At the r2SCAN level, In2 N1 Zn1 [Cmcm] (-3% [100] uniaxial strain) shows an electronic density of states near the Fermi level (within about 0.2 eV) of 0.201 states/eV per atom, an energy difference ΔE with respect to the unstrained lattice of 6.583 meV/atom and a longitudinal stress in uniaxial tension (+) or compression (−) of -4.299 GPa.
According to r2SCAN, C3 Si2 V1 [Cmc2_1] (Cmc21 chemical order, 44% hetero-pairs) has an enthalpy of formation of -0.11 eV per atom.
At the PBEsol level, As1 B6 N1 P4 [P3m1] shows a VRH shear modulus G of 98.24 GPa, a Young's modulus (Voigt–Reuss–Hill average) of 248.4 GPa, an elastic stiffness coefficient c11 of 306.9 GPa, an elastic stiffness coefficient c12 of 160.1 GPa and an elastic stiffness coefficient c13 of 38.85 GPa.
At the r2SCAN+SOC level, Ag4 Sn1 [C2/m] shows an enthalpy of formation of 0.03 eV per atom.
At the MACE-MPA-0 (machine-learned potential) level, Ni5Mn2Sb [I4/mmm] shows an enthalpy of formation of -0.08 eV per atom.
At the r2SCAN level, In2 Se1 [Fmm2] (at a pressure of 3 GPa) (remark: doubtful: it relaxed to a cell whose proportions differ from the given one's by over 8%) shows an average volume per atom of 25.1 A^3/atom.
At the r2SCAN level, Gd1 O3 V1 [Pm-3m] (fixed PrVO3 cell) shows an electronic density of states near the Fermi level (within about 0.2 eV) of 1.535 states/eV per atom and a spin polarization near the Fermi level of -19.48 %.
At the r2SCAN level, Br2 Ge1 I2 Rb2 [I4/mmm] (+2% biaxial (001) strain at constant perpendicular cell length) shows a mh* (harmonic average over directions) of 0.233 m_0, an energy difference ΔE with respect to the unstrained lattice of 4.116 meV/atom and a mean in-plane stress σ∥ (positive = tensile) of 0.830 GPa.
At the r2SCAN level, ordered Mg0.2Cd0.8Se [I-4] shows an average volume per atom of 28.3 A^3/atom.
At the vdW-DF2 level, Ag2MgCl2Br2 [Cmmm] shows a compression modulus of 27 GPa.
According to r2SCAN, In7 N1 P6 [R3m] has an enthalpy of formation of -0.25 eV per atom.
According to r2SCAN+rVV10, La1 O1 S1 [Cmce] (remark: doubtful: it includes the strain energy of another functional's geometry) has an enthalpy of formation of -3.02 eV per atom.
At the r2SCAN level, Al2 Au5 Ca2 [P4/mmm] (biaxially strained by -0.5% in the (100) plane) (remark: doubtful) shows an electronic density of states near the Fermi level (within about 0.2 eV) of 0.419 states/eV per atom.
In experiments on Ar (solid, Fm-3m) at ambient pressure, the band gap is 13.85 eV (exciton series limit, solidified gas, electron energy loss). According to DD-r2SCANH, fcc Ar [Fm-3m] (at 2 GPa) has a theoretical bandgap energy of 14.14 eV.
At the r2SCAN level, Cu7 Ni3 [C2/m] shows a shortest Ni–X distance (X in the first shell) of 2.475 Å and a d_max from Ni to its first coordination shell of 2.524 Å.
According to HSE06, LuWN3 [C2/m] has a theoretical direct band gap of 1.546 eV.
At the PBEsol level, Co2 Fe1 Ni1 S6 [R3] shows an electronic density of states near the Fermi level (within about 0.2 eV) of 0.449 states/eV per atom.
At the PBEsol level, Li8Se3SO16 [P2] shows a median energy of optical transitions of 9.816 eV.
According to DD-PBE0, As2 Ca1 O8 Ti1 [C2/m] has a lowest photon energy hν with α ≥ 10 μm⁻¹ of 5.794 eV, a reflectance (589 nm) of 8.542 %, an optical constant n at 589 nm of 1.826, an optical extinction coefficient at a wavelength of 589 nm of 0.000, an optical constant n at 193 nm of 2.280 and an optical extinction coefficient at a wavelength of 193 nm of 0.770.
According to HSE06, Cd2 Hg4 S3 Se3 [Cm] (biaxially strained by -0.8% in the (100) plane) has a theoretical direct band gap of 0.562 eV.
According to TPSS, Co1 S4 Ti2 [C2/m] has an electronic density of states near the Fermi level (within about 0.2 eV) of 0.609 states/eV per atom.
According to HSE06, Ba2 Cu1 Pd3 Zn4 [C222] (+2% [100] uniaxial strain) has an electronic density of states near the Fermi level (within about 0.2 eV) of 0.362 states/eV per atom, an energy difference ΔE with respect to the unstrained lattice of 1.020 meV/atom and a longitudinal stress in uniaxial tension (+) or compression (−) of 0.721 GPa.
At the r2SCAN level, Ti1 W4 [Fmmm] shows an electronic density of states near the Fermi level (within about 0.2 eV) of 0.612 states/eV per atom.
According to DD-RSH-CAM, C26H12Te8 [P-1] has a theoretical bandgap energy of 2.23 eV.
According to r2SCAN, Ca3 O6 S1 [R-3] has a D_calc of 3.658 g cm⁻³, a mean NN distance of 1.876 Å, a cell parameter a of 5.497 Å, a lattice parameter c of 12.92 Å and a mean bond length between the S site and its 6 nearest neighbours of 1.678 Å.
According to PBEsol, Cr1 O6 Sr2 Ta1 [I4/m] (remark: not the ground state) has a highest spin magnetic moment among all atomic sites of 2.642 μB and a median energy of optical transitions of 6.357 eV.
At the TM level, HPC-Bi2O3 shows a me* of 0.41 m_0.
At the MS2 level, AlSbSe [P21/m] (on the lattice of AlAsSe) (remark: doubtful) shows a mh* (harmonic average over directions) of 0.199 m_0.
At the PET-OMAD-S (machine-learned potential) level, Ag1 Cu1 Hg1 S4 Sn1 [I-4] shows a VRH shear modulus G of 15.92 GPa, a Young's modulus (Voigt–Reuss–Hill average) of 44.13 GPa, an elastic stiffness coefficient c11 of 77.45 GPa, an elastic stiffness coefficient c12 of 60.90 GPa, an elastic stiffness coefficient c13 of 57.77 GPa and an elastic stiffness coefficient c33 of 74.70 GPa.
At the r2SCAN level, C2 N1 O1 Zr4 [P2/m] shows a D_calc of 6.900 g cm⁻³ and a mean NN distance of 2.299 Å.
According to HSE06+D3, CdI2-type SiS2 [P-3m1] has a theoretical bandgap energy of 2.26 eV.
At the SevenNet-l3i5 (machine-learned potential) level, Hf1 O6 Pb2 Sr1 [P4mm] shows a lowest optical phonon frequency at Γ (imaginary shown as negative) of -72.73 1/cm.